Computed values

Hf3SnS8 (P2)
functional: r2SCAN
formation energy from the elements: -1.37 eV per atom

B$_3$N$_2$As (P3m1), at 4 GPa
functional: WC
density of states N(E) averaged over approximately E$_F$ ± 0.2 eV: 0.084 states/eV per atom

SrMg6Al2 (P4/mmm)
functional: PBEsol
V/N: 24.0 Å³ per atom

Sr2LaNbO6 (C2/m)
functional: HSE06
computed smallest direct gap: 4.951 eV

antiperovskite Ca3NBi (Pm-3m), at 0.5 GPa
functional: PBEsol
remark: without LO-TO splitting
ω$_{max}$(Γ): 304 cm^-1

WZrS$_2$Se$_2$ (P3m1)
functional: BEEF-vdW
density of states N(E) averaged over approximately E$_F$ ± 0.2 eV: 0.273 states/eV per atom

K$_2$TlVSe$_4$ (I$\bar{4}$2m)
functional: PBEsol
lowest optical phonon frequency at Γ (imaginary shown as negative): 42.66 cm^-1

Cu$_3$TaS$_2$Te$_2$ (Cmm2), +1.5% [010] uniaxial strain
functional: HSE06
computed band gap: 1.92 eV